{"formula": "monoclinic HfO2", "sg": "No. 14", "case": "Al_Hf–S_O complex", "xc": "HSE06", "remark": "a level of Al_Hf–S_O may be missing", "E_bind (EF = Ev + Eg/2, positive = bound) [eV]": 1.47, "E_bind (n-type limit, EF = Ec, positive = bound) [eV]": 1.35, "E_bind (neutral defects, positive = bound) [eV]": 2.38}